Calculated properties

## (001)-oriented Na2Li2HfO4 surface (space group No. 12), 12.2 Å thick film
r2SCAN meta-GGA results
valence band maximum below the vacuum level: 4.42 eV

## La4Au2Ag3 (space group No. 164), neutral Au(La) (7-fold site), calculated in a cell of 36 atoms
DFT (PBEsol) results
density of states within about 0.4 eV of the Fermi energy: 0.765 states/eV per atom

## AgInGa5 (space group P4/mmm), Pd substituting for Ag, 1 in 8
r2SCAN meta-GGA results
energy of substitution: -1.30 eV

## Sc5HfCu4 (space group No. 123)
DFT (PBEsol) results
density of states within about 0.4 eV of the Fermi energy: 0.934 states/eV per atom

## BaHfAs2 (space group No. 166)
PET-OMat-S (machine-learned potential) results
average volume per atom: 27.0 Å^3/atom

## TiCu2 (space group No. 227), Ta(Ti), 1-in-8 replacement
DFT (PBEsol) results
energy of substitution: 0.50 eV

## Ga3Al3As2Sb4 (space group Pmm2), Si substituting for As, 1 in 8
HSE06 hybrid DFT results
calculated widest DOS gap near the Fermi level E_F: 0.756 eV
calculated occupied-unoccupied gap: 0.000 eV

## (001)-oriented Sr3ZnIn surface (space group No. 63), 11.3 Å thick film
PET-OMat-S (machine-learned potential) results
surface energy σ: 0.39 J/m^2